Simulation summary

[r2SCAN+rVV10] In₂BeTe₄ (I4̄): particle elongation (Gibbs–Wulff construction) = 1.06, equilibrium crystal shape (ECS) flatness = 1, percentage area of the main crystallographic form in the equilibrium habit = 49 %, weighted surface energy γ̄ (Wulff shape) = 0.51 J/m^2, formation energy ΔE_f for a 5 nm crystallite = -0.306 eV/atom, equilibrium crystal shape (ECS) sphericity Ψ = 0.94
[r2SCAN+rVV10] paralstonite Ba₀.₅Ca₀.₅CO₃: particle elongation (Gibbs–Wulff construction) = 1, equilibrium crystal shape (ECS) flatness = 1.19, percentage area of the main crystallographic form in the equilibrium habit = 60 %, weighted surface energy γ̄ (Wulff shape) = 0.71 J/m^2, formation energy ΔE_f for a 5 nm crystallite = -2.412 eV/atom, equilibrium crystal shape (ECS) sphericity Ψ = 0.93
[r2SCAN+rVV10] MnCs₂Br₅ (P4/mmm): particle elongation (Gibbs–Wulff construction) = 1, equilibrium crystal shape (ECS) flatness = 1.03, percentage area of the main crystallographic form in the equilibrium habit = 38 %, weighted surface energy γ̄ (Wulff shape) = 0.21 J/m^2, formation energy ΔE_f for a 5 nm crystallite = -1.493 eV/atom, equilibrium crystal shape (ECS) sphericity Ψ = 0.934
[r²SCAN] GaTi₃O (Cmcm): particle elongation (Gibbs–Wulff construction) = 1.13, equilibrium crystal shape (ECS) flatness = 1.02, percentage area of the main crystallographic form in the equilibrium habit = 41 %, weighted surface energy γ̄ (Wulff shape) = 1.918 J/m^2, formation energy ΔE_f for a 5 nm crystallite = -1.249 eV/atom, equilibrium crystal shape (ECS) sphericity Ψ = 0.93
[r²SCAN] Hg₅La (P6̄2m): particle elongation (Gibbs–Wulff construction) = 1.12, equilibrium crystal shape (ECS) flatness = 1, percentage area of the main crystallographic form in the equilibrium habit = 40 %, weighted surface energy γ̄ (Wulff shape) = 0.55 J/m^2, formation energy ΔE_f for a 5 nm crystallite = -0.242 eV/atom, equilibrium crystal shape (ECS) sphericity Ψ = 0.96
[r²SCAN] Sc6Se2S3 (C2/m): particle elongation (Gibbs–Wulff construction) = 1.01, equilibrium crystal shape (ECS) flatness = 1.01, percentage area of the main crystallographic form in the equilibrium habit = 67 %, weighted surface energy γ̄ (Wulff shape) = 0.625 J/m^2, formation energy ΔE_f for a 5 nm crystallite = -1.683 eV/atom, equilibrium crystal shape (ECS) sphericity Ψ = 0.81
[r²SCAN] FeMo₄Hf₉ (P6₃/mmc): particle elongation (Gibbs–Wulff construction) = 1, equilibrium crystal shape (ECS) flatness = 1.01, weighted surface energy γ̄ (Wulff shape) = 2.226 J/m^2, formation energy ΔE_f for a 5 nm crystallite = 0.251 eV/atom
[r²SCAN] AlTi₃C (Pm3̄m): particle elongation (Gibbs–Wulff construction) = 1, equilibrium crystal shape (ECS) flatness = 1, percentage area of the main crystallographic form in the equilibrium habit = 65 %, weighted surface energy γ̄ (Wulff shape) = 2.272 J/m^2, formation energy ΔE_f for a 5 nm crystallite = -0.397 eV/atom, equilibrium crystal shape (ECS) sphericity Ψ = 0.92
[r²SCAN] Zr3AlO (Cmcm): particle elongation (Gibbs–Wulff construction) = 1.08, equilibrium crystal shape (ECS) flatness = 1.08, percentage area of the main crystallographic form in the equilibrium habit = 26 %, weighted surface energy γ̄ (Wulff shape) = 1.774 J/m^2, formation energy ΔE_f for a 5 nm crystallite = -1.175 eV/atom, equilibrium crystal shape (ECS) sphericity Ψ = 0.95
[r²SCAN] Ba₇Sb₃O₂ (I4/mmm): particle elongation (Gibbs–Wulff construction) = 1, equilibrium crystal shape (ECS) flatness = 1.154, percentage area of the main crystallographic form in the equilibrium habit = 27 %, weighted surface energy γ̄ (Wulff shape) = 0.42 J/m^2, formation energy ΔE_f for a 5 nm crystallite = -1.655 eV/atom, equilibrium crystal shape (ECS) sphericity Ψ = 0.93
[r²SCAN] Ga₂CaO₄ (P2₁/c) (remark: with most of the surface rearranged): particle elongation (Gibbs–Wulff construction) = 1.061, equilibrium crystal shape (ECS) flatness = 1.16, percentage area of the main crystallographic form in the equilibrium habit = 17 %, weighted surface energy γ̄ (Wulff shape) = 1.25 J/m^2, formation energy ΔE_f for a 5 nm crystallite = -2.325 eV/atom, equilibrium crystal shape (ECS) sphericity Ψ = 0.95
[r²SCAN] rock-salt SrO (Fm-3m): particle elongation (Gibbs–Wulff construction) = 1, equilibrium crystal shape (ECS) flatness = 1, percentage area of the main crystallographic form in the equilibrium habit = 100 %, weighted surface energy γ̄ (Wulff shape) = 0.62 J/m^2, formation energy ΔE_f for a 5 nm crystallite = -2.876 eV/atom, equilibrium crystal shape (ECS) sphericity Ψ = 0.806
[r2SCAN+rVV10] olivine-type Ca₂SiSe₄: particle elongation (Gibbs–Wulff construction) = 1.14, equilibrium crystal shape (ECS) flatness = 1.07, percentage area of the main crystallographic form in the equilibrium habit = 30 %, weighted surface energy γ̄ (Wulff shape) = 0.59 J/m^2, formation energy ΔE_f for a 5 nm crystallite = -1.411 eV/atom, equilibrium crystal shape (ECS) sphericity Ψ = 0.937
[r²SCAN] Ni₅O₆ (C2/m): particle elongation (Gibbs–Wulff construction) = 1.01, equilibrium crystal shape (ECS) flatness = 1.131, percentage area of the main crystallographic form in the equilibrium habit = 52 %, weighted surface energy γ̄ (Wulff shape) = 1.05 J/m^2, formation energy ΔE_f for a 5 nm crystallite = -1.015 eV/atom
[r2SCAN+rVV10] IrY₂Te (R3̄m): particle elongation (Gibbs–Wulff construction) = 1, equilibrium crystal shape (ECS) flatness = 1.053, weighted surface energy γ̄ (Wulff shape) = 0.86 J/m^2, formation energy ΔE_f for a 5 nm crystallite = -0.950 eV/atom
[r2SCAN+rVV10] wolframite-type MgWO4 (P2/c): particle elongation (Gibbs–Wulff construction) = 1.07, equilibrium crystal shape (ECS) flatness = 1.401, percentage area of the main crystallographic form in the equilibrium habit = 25 %, weighted surface energy γ̄ (Wulff shape) = 1.08 J/m^2, formation energy ΔE_f for a 5 nm crystallite = -2.600 eV/atom, equilibrium crystal shape (ECS) sphericity Ψ = 0.91
[r2SCAN+rVV10] LaAg5Cd7 (Imm2): particle elongation (Gibbs–Wulff construction) = 1.02, equilibrium crystal shape (ECS) flatness = 1, weighted surface energy γ̄ (Wulff shape) = 1.067 J/m^2, formation energy ΔE_f for a 5 nm crystallite = 0.001 eV/atom, equilibrium crystal shape (ECS) sphericity Ψ = 0.97
[r²SCAN] Zr2ZnAl3 (R-3m): particle elongation (Gibbs–Wulff construction) = 1.05, equilibrium crystal shape (ECS) flatness = 1, weighted surface energy γ̄ (Wulff shape) = 1.852 J/m^2, formation energy ΔE_f for a 5 nm crystallite = -0.336 eV/atom, equilibrium crystal shape (ECS) sphericity Ψ = 0.97
[r²SCAN] TaZr₃Si₂ (Fmm2): particle elongation (Gibbs–Wulff construction) = 1, equilibrium crystal shape (ECS) flatness = 1.07, weighted surface energy γ̄ (Wulff shape) = 2.25 J/m^2, formation energy ΔE_f for a 5 nm crystallite = -0.436 eV/atom, equilibrium crystal shape (ECS) sphericity Ψ = 0.95
[r2SCAN+rVV10] Cs2Mn3S4 (Ibam): particle elongation (Gibbs–Wulff construction) = 1.04, equilibrium crystal shape (ECS) flatness = 1.412, percentage area of the main crystallographic form in the equilibrium habit = 52 %, weighted surface energy γ̄ (Wulff shape) = 0.53 J/m^2, formation energy ΔE_f for a 5 nm crystallite = -1.231 eV/atom, equilibrium crystal shape (ECS) sphericity Ψ = 0.92
[r²SCAN] HfZr4C4 (I4/m): particle elongation (Gibbs–Wulff construction) = 1, equilibrium crystal shape (ECS) flatness = 1.1, percentage area of the main crystallographic form in the equilibrium habit = 57 %, weighted surface energy γ̄ (Wulff shape) = 1.901 J/m^2, formation energy ΔE_f for a 5 nm crystallite = -0.689 eV/atom, equilibrium crystal shape (ECS) sphericity Ψ = 0.84
[r²SCAN] rock salt ThC: particle elongation (Gibbs–Wulff construction) = 1, equilibrium crystal shape (ECS) flatness = 1, percentage area of the main crystallographic form in the equilibrium habit = 100 %, weighted surface energy γ̄ (Wulff shape) = 0.882 J/m^2, formation energy ΔE_f for a 5 nm crystallite = -0.255 eV/atom, equilibrium crystal shape (ECS) sphericity Ψ = 0.81
[r2SCAN+rVV10] Nd2RhGe3 (Pmm2): particle elongation (Gibbs–Wulff construction) = 1.02, equilibrium crystal shape (ECS) flatness = 1.072, percentage area of the main crystallographic form in the equilibrium habit = 50 %, weighted surface energy γ̄ (Wulff shape) = 1.21 J/m^2, formation energy ΔE_f for a 5 nm crystallite = -0.679 eV/atom, equilibrium crystal shape (ECS) sphericity Ψ = 0.93
[r2SCAN+rVV10] ordered Mg₀.₅Hg₀.₅SnP₂ (I4̄): particle elongation (Gibbs–Wulff construction) = 1.06, equilibrium crystal shape (ECS) flatness = 1, percentage area of the main crystallographic form in the equilibrium habit = 30 %, weighted surface energy γ̄ (Wulff shape) = 0.83 J/m^2, formation energy ΔE_f for a 5 nm crystallite = -0.043 eV/atom, equilibrium crystal shape (ECS) sphericity Ψ = 0.96
[r²SCAN] orthorhombic Mo₃In₂O₁₂: particle elongation (Gibbs–Wulff construction) = 1.06, equilibrium crystal shape (ECS) flatness = 1.24, percentage area of the main crystallographic form in the equilibrium habit = 37 %, weighted surface energy γ̄ (Wulff shape) = 0.52 J/m^2, formation energy ΔE_f for a 5 nm crystallite = -1.962 eV/atom, equilibrium crystal shape (ECS) sphericity Ψ = 0.886
[r2SCAN+rVV10] In₂AgAsSe₂ (I4̄m2): particle elongation (Gibbs–Wulff construction) = 1, equilibrium crystal shape (ECS) flatness = 1.77, percentage area of the main crystallographic form in the equilibrium habit = 36 %, weighted surface energy γ̄ (Wulff shape) = 0.48 J/m^2, formation energy ΔE_f for a 5 nm crystallite = -0.329 eV/atom, equilibrium crystal shape (ECS) sphericity Ψ = 0.875
[r²SCAN] double perovskite LiBa2ReO6 (Fm-3m): particle elongation (Gibbs–Wulff construction) = 1, equilibrium crystal shape (ECS) flatness = 1, percentage area of the main crystallographic form in the equilibrium habit = 56 %, weighted surface energy γ̄ (Wulff shape) = 0.673 J/m^2, formation energy ΔE_f for a 5 nm crystallite = -2.518 eV/atom, equilibrium crystal shape (ECS) sphericity Ψ = 0.91
[r2SCAN+rVV10] Mo₅As₄ (I4/m): particle elongation (Gibbs–Wulff construction) = 1.29, equilibrium crystal shape (ECS) flatness = 1, percentage area of the main crystallographic form in the equilibrium habit = 51 %, weighted surface energy γ̄ (Wulff shape) = 1.532 J/m^2, formation energy ΔE_f for a 5 nm crystallite = -0.113 eV/atom, equilibrium crystal shape (ECS) sphericity Ψ = 0.90
[r2SCAN+rVV10] GdAsTe (Pnma): particle elongation (Gibbs–Wulff construction) = 1.023, equilibrium crystal shape (ECS) flatness = 1.05, percentage area of the main crystallographic form in the equilibrium habit = 27 %, weighted surface energy γ̄ (Wulff shape) = 0.93 J/m^2, formation energy ΔE_f for a 5 nm crystallite = -1.196 eV/atom, equilibrium crystal shape (ECS) sphericity Ψ = 0.95
[r²SCAN] ZrOsSi (Pnma): particle elongation (Gibbs–Wulff construction) = 1.06, equilibrium crystal shape (ECS) flatness = 1.08, percentage area of the main crystallographic form in the equilibrium habit = 30 %, weighted surface energy γ̄ (Wulff shape) = 2.271 J/m^2, formation energy ΔE_f for a 5 nm crystallite = -0.616 eV/atom, equilibrium crystal shape (ECS) sphericity Ψ = 0.95
[r²SCAN] ordered AgIn₀.₅Ga₀.₅O₂ (P3̄m1): particle elongation (Gibbs–Wulff construction) = 2.03, equilibrium crystal shape (ECS) flatness = 1, percentage area of the main crystallographic form in the equilibrium habit = 70 %, weighted surface energy γ̄ (Wulff shape) = 0.821 J/m^2, formation energy ΔE_f for a 5 nm crystallite = -1.189 eV/atom, equilibrium crystal shape (ECS) sphericity Ψ = 0.86
[r²SCAN] D019 Al₃Y: particle elongation (Gibbs–Wulff construction) = 1.18, equilibrium crystal shape (ECS) flatness = 1, percentage area of the main crystallographic form in the equilibrium habit = 42 %, weighted surface energy γ̄ (Wulff shape) = 1.26 J/m^2, formation energy ΔE_f for a 5 nm crystallite = -0.273 eV/atom, equilibrium crystal shape (ECS) sphericity Ψ = 0.95